DFT results

crystal & space group & system & theory & remark & result \\
\hline
α-Al$_2$O$_3$ & - & pair made of substitutional C on the O site and substitutional C on the Al site (CO–CAl), charge state -1 & r2SCAN & - & average partial charge from Bader analysis of 2 oxygen atoms 1.9 Å away from the defect center -1.41 e; Bader charge on a single Al atom at 2.3 Å from the defect centre 2.47 e; Bader charge on a single Al atom at 2.4 Å from the defect centre 2.49 e; Bader charge on a single Al atom at 2.5 Å from the defect centre 2.49 e; average partial charge from Bader analysis of 3 oxygen atoms 2.7 Å away from the defect center -1.67 e; average partial charge from Bader analysis of 2 oxygen atoms 2.8 Å away from the defect center -1.66 e \\
bare r-TiO$_2$(110) (rutile phase) & - & surface O atom (bonded to 3 Ti, and to Mo of the adsorbate; 1.3 Å below the adsorbate-free surface's top heavy atom) beside the adsorbed product of the step MoO2Cl2 → MoO2Cl* + Cl*, 0.87 nm⁻² coverage & r²SCAN on r²SCAN+rVV10 geometries & the product may have lower forms & Bader atomic charge q(O) in the electronic ground state -1.23 e; QTAIM charge of O in the presence of the core hole, including the hole's charge -0.80 e \\
(101) surface of α-cristobalite SiO$_2$ with a single-silanol density of 4.9 nm⁻² & - & surface O atom (bonded to H, and to Si of the adsorbate; accepting an H bond from O, donating an H bond to O; 0.8 Å above the adsorbate-free surface's top heavy atom) beside reacted SiCl2 (turned into Cl2HOSi (with OH from the slab, on Si)), 0.61 nm⁻² coverage & r²SCAN on r²SCAN+rVV10 geometries & other products may be lower & Bader atomic charge q(O) in the electronic ground state -1.48 e; QTAIM charge of O in the presence of the core hole, including the hole's charge -0.89 e \\
bixbyite In2O3 & Ia-3 & F on O's site next to Zn on In's site, charge 0, on the In site with 6 O at 2.13 to 2.23 Å, atom: O with 1 Zn at 2.04 Å and 3 In at 2.16 to 2.20 Å, 2.0 Å from the defect & r2SCAN & - & ground-state q$_{Bader}$(O) -1.28 e; change in O Bader charge relative to the perfect crystal 0.01 e \\
single O atom inserted into amorphous Ta$_{75}$Si$_{25}$ & - & in one cell, at the most stable site, with nearby atoms Ta 2.07, Ta 2.11, Ta 2.12, Ta 2.14, Ta 2.15 Å away & r2SCAN & a learned potential made the glass & QTAIM charge on O -1.36 e; estimated partial volume per O atom 5.1 Å3; max. host atom displacement (Ta moves most) 0.40 Å \\
a-HfO$_2$ functionalized with OH at 6.7 groups/nm² & - & O atom (bonded to C and Si, and to Hf of the surface) of intact adsorbed SiMe3(OMe), 0.84 nm⁻² coverage & r²SCAN on r²SCAN+rVV10 geometries & one small patch, and a learned potential made the glass & Bader atomic charge q(O) in the electronic ground state -1.38 e; QTAIM charge of O in the presence of the core hole, including the hole's charge -0.80 e; core-hole-induced increase in the adsorbate's Bader electron count (overestimates CT) 0.12 \\
A-La$_2$O$_3$ & - & pair made of a La vacancy defect and substitutional Si on the La site (VLa–SiLa), charge -2, atom: O with 3 La at 2.28 to 2.31 Å, 2.5 Å from the defect & r2SCAN & - & ground-state q$_{Bader}$(O) -1.33 e; change in O Bader charge relative to the perfect crystal 0.03 e \\
InGaZnO$_4$ & P2/m & pair made of a F interstitial and a F interstitial ($\mathrm{F_{i}}$–$\mathrm{F_{i}}$), Ga/Zn row ordering, q = 0, O site with 2 Ga neighbors at 1.89–1.90 Å and 2 Zn neighbors at 1.99–2.34 Å & r2SCAN & - & Bader charge on a single O atom at 1.6 Å from the defect centre -0.69 e; q$_{Bader}$(Ga) for one atom 2.1 Å from the defect center (lower of 2 distinct values at this distance) 1.95 e; Bader charge on a single Ga atom at 2.1 Å from the defect centre, the higher of 2 distinct values there 2.02 e; Bader charge on a single Zn atom at 2.3 Å from the defect centre 1.35 e; Bader charge on a single O atom at 2.6 Å from the defect centre -1.30 e; Bader charge on a single Zn atom at 2.6 Å from the defect centre 1.34 e \\
Ir(111) with one fcc-bound O atom per four top-layer Ir atoms (2×2 periodicity) & - & surface O atom (bonded to Ir, and to Si of the adsorbate; 0.8 Å above the adsorbate-free surface's top heavy atom) beside reacted SiMeCl3 (split into CH3Cl2Si (on Ir and O) and Cl (on Ir)), 0.98 nm⁻² coverage & r²SCAN on r²SCAN+rVV10 geometries & other products may be lower & Bader atomic charge q(O) in the electronic ground state -1.34 e; QTAIM charge of O in the presence of the core hole, including the hole's charge -0.84 e \\
monoclinic ZrO$_2$ & - & substitutional Cd on the Zr site (CdZr), charge state -2 & r2SCAN & - & average partial charge from Bader analysis of 2 oxygen atoms 2.2 Å away from the defect center -1.26 e; Bader charge on a single O atom at 2.3 Å from the defect centre -1.32 e; q$_{Bader}$(O) at 2.4 Å from the defect centre (mean of 3 atoms, lower-valued of 2 distinct sets there) -1.33 e; Bader charge on a single O atom at 2.4 Å from the defect centre, the higher of 2 distinct values there -1.27 e; Bader charge on a single Zr atom at 3.3 Å from the defect centre 2.65 e; average partial charge from Bader analysis of 2 zirconium atoms 3.4 Å away from the defect center 2.65 e \\
HfZrO4 & Pc & Al on Hf's site next to Al on Zr's site, polar orthorhombic phase, Hf and Zr in alternate (001) planes, charge -2 & r2SCAN & - & Bader charge on a single O atom at 3.8 Å from the defect centre -1.43 e; average partial charge from Bader analysis of 2 oxygen atoms 3.9 Å away from the defect center -1.39 e; Bader charge on a single Hf atom at 5.3 Å from the defect centre 2.65 e \\
wurtzite ZnO & P63mc & In on Zn's site next to a vacancy of O, charge +1 & r2SCAN & the vacancy's electrons may be shared out unevenly & average partial charge from Bader analysis of 2 oxygen atoms 3.8 Å away from the defect center -1.27 e \\
gaseous benzaldehyde & - & O atom (bonded to C), in the isolated-molecule limit & r²SCAN on r²SCAN+rVV10 geometries & - & Bader atomic charge q(O) in the electronic ground state -1.13 e; QTAIM charge of O in the presence of the core hole, including the hole's charge -0.66 e \\